DFT results

Crystal, Symmetry, Case, Functional, Remark, Result, observed
MgZn5Te6, P3m1, -, revTPSS, -, theoretical largest spacing between adjacent energy levels near the Fermi level 1.496 eV; theoretical energy separation between the highest filled and lowest empty states 1.496 eV, -
Pt16BiSb, C2/m, -, WC, -, "near-Fermi-level density of states (DOS, window half-width ≈ 0.4 eV) 1.000 states/eV per atom", -
PdSe2, Pa-3, "Ca substituting for Pd, 1 in 16", HSE06, -, "near-Fermi-level density of states (DOS, window half-width ≈ 0.4 eV) 0.422 states/eV per atom", -
WCoPt2, Cmcm, -, PBEsol, -, net spin moment 0.1 μB per atom, -
CaAu2In2, -, "film, in (100) orientation,, roughly 9 angstroms thick, using the ordered phase's crystallographic axes, outermost indium atoms replaced by silicon", r2SCAN, -, theoretical VBM–CBM gap 0.0 eV, -
Pt2S2SeTe, Cm, "chromium-on-platinum substitution (next to 1 S, 2 Se and 3 Te), 1 of 12 replaced", r²SCAN+rVV10, -, substitutional energy -0.4 eV, -
UAu2Al2, Cmme, "neutral antisite aluminum on the uranium sublattice, 30-atom supercell, elemental reference states", PBEsol, not the ground state, energy of formation 1.0 eV, -
CaP, P-62m, "Sb substituting for P (site 2 of 2), 1 in 36", r2SCAN, -, substitutional energy 0.8 eV, -
NiBi2F8, -, "hafnium-on-bismuth substitution in a sheet, 1 of 6 replaced", HISS, not the ground state; doubtful, theoretical largest spacing between adjacent energy levels near the Fermi level 2.366 eV, -
CsPbAs, R3m, "(010) surface plane, 10.9 Å thick film", PBEsol, -, surface energy γ 0.4 J/m2, -
Zn2SeTe, Pmm2, -, PBEsol, -, theoretical largest spacing between adjacent energy levels near the Fermi level 0.715 eV; theoretical energy separation between the highest filled and lowest empty states 0.715 eV, "ZnSe0.5Te0.5 (alloy, F-43m): band gap = 2.3 eV"
NbGa, I4_1/amd, "(001) surface plane, 19.7 Å thick film", HSE06, doubtful: it includes the strain energy of another functional's geometry, surface energy γ 2.4 J/m2, -